Calculated properties

Calculations on a single H2 molecule on freestanding graphene with a pore formed by removing two fused rings (ten carbons) and capping each of the 8 edge atoms with one H with transition-state theory on r2SCAN+rVV10 (remark: not checked against measurements; rough, by a factor of ten or more; no tunnelling) yield a base-10 logarithm of the membrane-crossing rate per opening in s⁻¹ from the gas phase at 1 bar and 25 °C of 5.7, a log₁₀ of the preexponential factor A in s⁻¹ for crossing the membrane, per opening, from gas at 25 °C and 1 bar of 6.8, a base-10 logarithm of the membrane-crossing rate per opening in s⁻¹ from the gas phase at 1 bar and 400 °C of 7.0 and a log₁₀ of the preexponential factor A in s⁻¹ for crossing the membrane, per opening, from gas at 400 °C and 1 bar of 7.5. Calculations on a substrate-free film of 10 cation planes cut parallel to (110) from a halite-type AlN crystal (Fm-3m) (2×2 slab model with a 46 Å² cross section, 5 H2O added to each of its two faces) with r2SCAN+rVV10 (remark: not checked against measurements; some molecules are loosely bound and turn easily; sensitive to the arrangement of H) yield an absolute vacuum-level difference between the two surfaces of 0.00 eV and a change in ionization potential relative to the bare film (from the bulk VBM, averaged over both surfaces) of -2.57 eV. With r2SCAN+rVV10, we obtain for acetylacetone (enol) adsorbed on hydroxylated MgO(111), with 13.1 bridging OH per nm² (molecular adsorption, coverage 1.09 nm⁻²) (remark: at best metastable, as a reacted form is lower in r2SCAN+rVV10) a net atoms-in-molecules (Bader) charge on the adsorbate of -0.02 e and a VL shift upon adsorption of 0.15 eV. Calculations on a pair made of a Hf dopant on a Si site and a Mg dopant on a Si site (Hf_Si–Mg_Si) in β-silicon nitride (ground-state structure at each charge state q) with r2SCAN meta-GGA (remark: not checked against measurements) yield a lowest diagonal component of the elastic dipole tensor in its principal axes, for charge state -2 and a Fermi level at the valence band edge (positive if it swells the crystal) of 20.7 eV, an intermediate principal double-force moment of the defect (elastic dipole, positive = expansive), charge -2, Fermi level at the top of the valence band of 35.6 eV and a largest eigenvalue of the defect force-dipole tensor at charge -2, with the Fermi level at the valence band edge (positive when the defect expands the lattice) of 45.1 eV. Calculations on a Zn atom (bonded to 4 O; 3.69 Å from the defect) at interstitial H (charge -1; as H on metal; nearest metals In at 1.8 Å, Zn at 2.4 Å, Zn at 2.5 Å, In at 2.8 Å and Zn at 3.0 Å) in amorphous In-Ga-Zn oxide (In:Ga:Zn = 2:1:3) with LAK on r2SCAN geometries (remark: such values missed their lab check; a learned potential made the glass; usually not the lowest form at this charge) yield a ⁶⁷Zn C_Q of -26.9 MHz. With optB86b-vdW on r2SCAN geometries, we obtain for Ag diffusion by exchange with a vacancy in orthorhombic RhSi (rhodium silicide) (No. 62) (Rh-site species + V_Rh pair, cell setting with b < a < c) (remark: not checked against measurements) a binding energy of the solute–vacancy pair (positive values mean binding) of 0.36 eV. With r2SCAN meta-GGA, we obtain for an O atom (bonded to 1 Ga and 2 Zn; 3.72 Å from the defect) at interstitial H (charge -1; as a hydroxyl; nearest metals Zn at 2.3 Å, Zn at 2.5 Å, Zn at 2.6 Å, Zn at 2.6 Å and Ga at 2.8 Å) in a-GaZnO (Ga:Zn = 1:1) (remark: not checked against measurements; a learned potential made the glass; metals trap two of the electrons; without the cell's charged background, about 0.2 eV higher per unit of positive charge; with the core hole its sign may differ) an O 1s binding energy shift in the initial-state approximation, relative to the O mean in the pristine film of -0.30 eV and an O 1s binding energy shift in the initial-state approximation, relative to the same atom without the defect of -0.01 eV. Calculations on S on C's site next to interstitial C in 4H-SiC (P63mc) (on the hexagonal site of C, net spin 0 μB at charge +2 and 1 μB at charge +1) with HISS (remark: it has rearranged away from the named sites; the pair isn't bound at some charges; other motions may carry the capture; the carrier changes its orbital on the way; such barriers missed their lab check, and real ones can be far lower) yield a Marcus electron-capture barrier, q = +2 of 0.58 eV. With r2SCAN+rVV10, we obtain for H-passivated Ge(110) slab, one H per top Ge atom, with 4.4 HF per square nanometre adsorbed on it (1.36 nm² supercell) (remark: a rebuilt layer, which a real surface needn't reach) a mean Bader charge before modification of surface Ge bonded to 1 H of the added atoms of 0.00 e, a mean net atomic charge (Bader) after modification, surface Ge with 1 added H neighbours of 0.31 e, a mean Ge–Ge back-bond length before modification, for back bonds that stay intact, surface Ge bonded to 1 of the added H of 2.447 Å and a mean d(Ge–Ge) of intact back bonds, post-modification, surface Ge with 1 added H of 2.434 Å. With r2SCAN meta-GGA, we obtain for Pt diffusion by exchange with a vacancy in cubic IrAl (No. 221) (occupying the Ir lattice site, associated with a missing Ir atom) a QTAIM charge of Pt in the ground-state configuration of -2.54 e, a m_Pt, lowest-energy state of 0 Bohr magnetons, a ΔV_rel (ground state) of -3.7 Å³, a minimum Pt-Al distance in the ground state of 2.59 Å and a minimum Pt-Ir distance in the ground state of 2.98 Å. Calculations on the band of the symmetric Si-C stretch of CH3 bonded to Si (mixed with the symmetric Si-O stretch of O bonded to two Si; one mode per cell) at the reacting site before the step O-SiMe3* + Al2Me6 → O-Al2Me5* + SiMe4 (earlier: SiMe3(NMe2) binds at O-H and loses NMe2 as HNMe2) on alpha-cristobalite SiO2 (101) surface carrying 4.9 × 10¹⁴ single silanols/cm² (1.6 nm² surface cell) with DFT (PBEsol) (remark: not checked against measurements; less sure, as it couples to atoms that were held; rough, from few k-points) yield an IR band intensity per simulation cell (sum over both field directions parallel to the surface) of 120 km/mol. Calculations on a perovskite (CaTiO3)_8 cell with Zn occupying 1 and Nb occupying 2 of the Ti positions (lowest-energy config. found, stress = 0, SG P1, pseudocubic a ≤ b ≤ c, single domain, 0 K, const. strain) with r2SCAN+rVV10 with PBEsol's Born charges and ε∞ (remark: this method missed its lab check; the cell is polar, so this may be a frozen ferroelectric's response; r2SCAN+rVV10 overestimates undoped CaTiO3's permittivity) yield a mean zero-frequency dielectric permittivity ε(0) of 171, an a-axis static dielectric constant of 165, a zero-frequency dielectric constant for E ∥ b of 233 and a static permittivity parallel to the c axis of 115. With ωB97M-V//ωB97X-D3(BJ), we obtain for the gas-phase dissociation PdCl2(tmeda) → PdCl(tmeda) + Cl (tmeda: tetramethylethylenediamine) (remark: not checked against measurements) a bond dissociation energy (BDE) at 0 K of 3.27 eV. With LAK on r2SCAN geometries, we obtain for BP (F-43m) at 6.25% Te occupancy of the P site (2.7×10²¹ Te atoms per cm³) (periodic charge-neutral doping, pristine r2SCAN lattice constants, SOC not included) (remark: not checked against measurements) a zone-folding-corrected Fermi velocity ratio vF(doped)/vF(undoped band) of 1, a fraction of spectral weight remaining in the unfolded band at the Fermi surface (FS) of 98 %, a relative Te weight in the band's Fermi-surface states of 8.7 % and a contribution of the replaced host atom to the band at the Fermi surface before doping of 4.0 %. Calculations on the Cl-decorated V_O near the interface between amorphous Al2O3 and monolayer MoS2 (in the amorphous Al2O3, 1.5 Å away from interface 1) with HSE06+D3(BJ) (remark: one site in one model; not checked against measurements) yield a Cl binding energy at fixed charge state q = +1 (free-atom reference, positive = bound) of 5.70 eV. With r2SCAN meta-GGA, we obtain for cleavage through a sheet of Nb on Ti sites in the (100) plane of TiN (Fm-3m) (2.79 Nb per nm² or 1 per 4 primitive cells of the plane, neutral cell, cut between atomic planes 2.12 Å apart, with Ti and N outermost on both sides) an unrelaxed separation energy at an opening displacement of 2.2 Å of 3.307 J m⁻² and an unrelaxed cleavage energy at full separation of 3.645 J m⁻². With r2SCAN+rVV10 on r2SCAN geometries, we obtain for an extra Mn atom in amorphous Al2O3 (Fermi level at mid-gap) (remark: not checked against measurements; a learned potential made the glass) an equilibrium charge state of 2 e. Calculations on a vanadium dopant on an Al site in rhombohedral lanthanum aluminate (ground-state structure at each charge state q) with HSE06 hybrid DFT (remark: rough, as the host's stress is far from linear; it may have changed its form; not checked against measurements) yield an E_form(ε_biax = -2%) − E_form(ε_biax = 0), (001) plane, q = +2, EF = EV of 138 meV. Calculations on the reaction Ti-O + NH3 → Ti-NH2 + H-O of one molecule with one Ti-O bond in amorphous phase of TiSi2O6 (a single typical 1.79 Å bond between the attacked Ti (bound to 5 O) and the leaving O (bound to 2 Ti, bond angle 120°)) with PBE0-D3(BJ) on r2SCAN+rVV10 geometries (remark: a learned potential made the glass; the attacked bond doesn't fully break; a higher saddle may lie on the way) yield a calculated Γ-point band gap of the cell at the transition state of 3.88 eV. Calculations on a pair made of a Nb dopant on a Zr site and interstitial F (Nb_Zr–F_i) in baddeleyite (zirconia) (in the q = 0 charge state) with r2SCAN meta-GGA yield an atoms-in-molecules (AIM) charge of one oxygen atom 3.3 Å from the defect's center of -1.28 e, an atoms-in-molecules (AIM) charge of one oxygen atom 3.5 Å from the defect's center of -1.31 e, an atoms-in-molecules (AIM) charge of one oxygen atom 3.6 Å from the defect's center of -1.28 e, an atoms-in-molecules (AIM) charge of one zirconium atom 3.9 Å from the defect's center of 2.67 e, an atoms-in-molecules (AIM) charge of one oxygen atom 3.9 Å from the defect's center of -1.24 e and an atoms-in-molecules (AIM) charge of one oxygen atom 4.4 Å from the defect's center of -1.27 e. Calculations on gaseous InMe2(NC4H8) (name: dimethyl(pyrrolidino)indium) with G0W0@ωB97X-D3(BJ)//ωB97X-D3(BJ) (remark: not checked against measurements) yield a binding energy of the occupied level numbered 20 from the HOMO, degenerate sets counted once of 27.3 eV. Calculations on the reaction of adsorbed EtCp with adsorbed O to form cyclo[C(CH2CH2)CHCHCHCH]* and OH* on the Ir(100) surface with r2SCAN+rVV10//rev-vdW-DF2 (remark: not checked against measurements) yield a ΔEr (each adsorbed species calculated separately) of -0.65 eV. Calculations on gaseous Ni(CO)2(NMe3) (name: dicarbonyl(trimethylamine)nickel) with binary-encounter-Bethe (BEB) theory on G0W0 levels//ωB97X-D3(BJ) (remark: not checked against measurements) yield a peak value of the total electron ionisation cross-section Q_ion of 22.4 Å² and an electron energy at the ionization cross section maximum of 89 eV. With r2SCAN with semicore states, we obtain for an O atom (bonded to 1 Ga and 3 Zn at 1.92 to 2.08 Å) in amorphous InGaZnO_x (In/Ga/Zn molar ratio 1/3/6) (melt-quench model no. 5, without defects) (remark: such values missed their lab check; a learned potential made the glass) a ¹⁷O NMR quadrupolar coupling parameter C_Q of 2.50 MHz.